First-principles data

formula & space group & method & result \\
\hline
Fe$_2$Mo$_3$O$_8$ & P6$_3$mc, #186 & r²SCAN+U & max. AM spin splitting 0.04 eV; average altermagnetic (AM) splitting of opposite-spin bands 0.004 eV; energy of the lowest non-altermagnetic order relative to the lowest altermagnetic order 0.0 meV per magnetic atom \\
Na$_2$Mn$_2$OSe$_2$ & I4/mmm, #139 & r²SCAN & max. AM spin splitting 1.30 eV; average altermagnetic (AM) splitting of opposite-spin bands 0.562 eV; energy of the lowest non-altermagnetic order relative to the lowest altermagnetic order 0.3 meV per magnetic atom \\
Mn$_3$TeS$_2$ & Cmcm, #63 & r²SCAN & max. AM spin splitting 0.94 eV; average altermagnetic (AM) splitting of opposite-spin bands 0.222 eV; energy of the lowest non-altermagnetic order relative to the lowest altermagnetic order 25.8 meV per magnetic atom \\
MgMnS$_2$ & Imm2, #44 & r²SCAN+rVV10 & max. AM spin splitting 0.84 eV; average altermagnetic (AM) splitting of opposite-spin bands 0.135 eV; energy of the lowest non-altermagnetic order relative to the lowest altermagnetic order 17.5 meV per magnetic atom \\
NiMn$_2$F$_6$ & P4$_2$/mnm, #136 & r²SCAN+U & max. AM spin splitting 0.18 eV; average altermagnetic (AM) splitting of opposite-spin bands 0.053 eV; energy of the lowest non-altermagnetic order relative to the lowest altermagnetic order 3.1 meV per magnetic atom \\
CaMnCl4 & Fdd2 & r²SCAN+U & max. AM spin splitting 0.35 eV; average altermagnetic (AM) splitting of opposite-spin bands 0.046 eV; energy of the lowest non-altermagnetic order relative to the lowest altermagnetic order 2.5 meV per magnetic atom \\
CuMg$_2$O$_3$ & C2/c, #15 & r²SCAN & max. AM spin splitting 0.34 eV; average altermagnetic (AM) splitting of opposite-spin bands 0.090 eV; energy of the lowest non-altermagnetic order relative to the lowest altermagnetic order 0.1 meV per magnetic atom \\
FeCrO(PO$_4$) & C2/c, #15 & r²SCAN+U & max. AM spin splitting 0.61 eV; average altermagnetic (AM) splitting of opposite-spin bands 0.088 eV; energy of the lowest non-altermagnetic order relative to the lowest altermagnetic order 7.9 meV per magnetic atom \\
NiTeO$_4$ & Pnc2, #30 & r²SCAN+U & max. AM spin splitting 0.22 eV; average altermagnetic (AM) splitting of opposite-spin bands 0.034 eV; energy of the lowest non-altermagnetic order relative to the lowest altermagnetic order 1.5 meV per magnetic atom \\
NiFeO(SO$_4$) & C2/c, #15 & r²SCAN+U & max. AM spin splitting 0.49 eV; average altermagnetic (AM) splitting of opposite-spin bands 0.127 eV; energy of the lowest non-altermagnetic order relative to the lowest altermagnetic order 4.5 meV per magnetic atom \\
FeTiO$_3$ & Cc, #9 & r²SCAN+U & max. AM spin splitting 0.07 eV; average altermagnetic (AM) splitting of opposite-spin bands 0.019 eV; energy of the lowest non-altermagnetic order relative to the lowest altermagnetic order 1.6 meV per magnetic atom \\
α-NiS & P6$_3$/mmc, #194 & r²SCAN & max. AM spin splitting 0.86 eV; average altermagnetic (AM) splitting of opposite-spin bands 0.176 eV \\
NiFeO(AsO4) & P4122 & r²SCAN+U & max. AM spin splitting 0.44 eV; average altermagnetic (AM) splitting of opposite-spin bands 0.095 eV; energy of the lowest non-altermagnetic order relative to the lowest altermagnetic order 7.4 meV per magnetic atom \\
K$_2$Mn$_2$MoN$_4$ & P4$_2$/nnm, #134 & r²SCAN & max. AM spin splitting 0.75 eV; average altermagnetic (AM) splitting of opposite-spin bands 0.287 eV; energy of the lowest non-altermagnetic order relative to the lowest altermagnetic order 0.4 meV per magnetic atom \\
MnFe$_3$F$_{12}$ & C2/c, #15 & r²SCAN+U & max. AM spin splitting 0.02 eV; average altermagnetic (AM) splitting of opposite-spin bands 0.006 eV; energy of the lowest non-altermagnetic order relative to the lowest altermagnetic order 7.8 meV per magnetic atom \\
Rb2BeCo2Se4 & P42/nnm & r²SCAN & max. AM spin splitting 0.47 eV; average altermagnetic (AM) splitting of opposite-spin bands 0.079 eV; energy of the lowest non-altermagnetic order relative to the lowest altermagnetic order 0.3 meV per magnetic atom \\